formula & system & method & remark & ⁶⁹Ga A-tensor eigenvalue of least magnitude [MHz] & middle principal value of A(⁶⁹Ga) by magnitude [MHz] & principal value of A(⁶⁹Ga) with the greatest magnitude [MHz] \\
\hline
monoclinic gallium oxide & Ca_Ga, charge +1, spin 1, on the Ga site with 6 O at a mean 2.00 Å, about C1 symmetry, nucleus: Ga with 4 O at 1.81 to 1.91 Å, 1.91 Å from the atom with the most spin & hybrid DFT (HSE06) & the isotropic part lacks core polarization & -34.7 & -37.0 & -38.1 \\